crystal, symmetry, case, theory, remark, result
FeBa3Sb2O6, "P-3m1, No. 164", -, HSE06 hybrid DFT, -, calculated band gap Eg 0.00 eV
AlAu7, "Fm-3m, No. 225", -, HSE06 hybrid DFT, -, D(E) averaged from about 0.2 eV below to about 0.2 eV above EF 0.220 states/eV per atom
SnCdCs2TeSe3, "P2_1, No. 4", -, r2SCAN meta-GGA, -, volume per atom 35.8 Å^3/atom
NbBiCa2O6, "C2/m, No. 12", -3% uniaxial strain along [010], GLLB-SC, -, calculated band gap Eg 3.65 eV
PbSnIn2Cu8Sb4, "Cmmm, No. 65", -, DFT (PBEsol), doubtful: it relaxed to a cell whose proportions differ from the given one's by over 8%; without LO-TO splitting, highest phonon wavenumber at q = 0 (without LO–TO splitting) 190 cm-1
Cd3Zn3Se5Te, P3m1, +1.6% biaxial strain in the (0001) plane, WC, -, electron band mass 0.07 mₑ
MgCr5S8, F-43m, -, MACE-MPA-0 (machine-learned potential), -, lowest optical phonon frequency at Γ (imaginary shown as negative) 106.3 cm-1
SmKO2, "R-3m, No. 166", +1.5% uniaxial strain along [11-20], r2SCAN meta-GGA, -, magnetic moment per atom 1.25 μB per atom